(0001)-oriented α-Al₂O₃ with its surface hydroxylated to 15.3 bridging OH per nm², O atom (in C12H27HfO3; bonded to C and Hf; accepting an H bond from O; O-C 1.41 Å, O-Hf 2.01 Å) of the adsorbed product of the step O-H* + Hf(OtBu)4 → O-Hf(OtBu)3* + tBuOH, at a coverage of 0.73/nm²
functional: r2SCAN+rVV10
remark: the product may have lower forms
H···A hydrogen-bond length (accepted from O): 2.19 Å
z − z(top heavy atom of the adsorbate-free surface): 2.4 Å

silanol-terminated SiO₂ (α-cristobalite, (101) face) with 4.9 single ≡Si–OH sites per nm², Cl atom (bonded to Hf; accepting an H bond from O; Cl-Hf 2.37 Å; one of 2 alike) of intact adsorbed HfCl4, at a coverage of 0.61/nm²
functional: r2SCAN+rVV10
H···A hydrogen-bond length (accepted from O): 2.44 Å
z − z(top heavy atom of the adsorbate-free surface): 1.6 Å